Calculated properties

crystal	symmetry	functional	calculated minimum direct energy gap less the fundamental gap with the dielectric-dependent range-separated hybrid DD-RSH-CAM [eV]
Ga5P3Se3	Pmm2	DD-RSH-CAM with spin-orbit coupling	0.11
Sr6CdHf(BO3)6	R-3	DD-RSH-CAM with spin-orbit coupling	0.09